Calculated properties

Task: estimate the r2SCAN+U result for rhombohedral Mn3Fe2F12 (space group R-3c).
Answer: formation enthalpy -2.70 eV/atom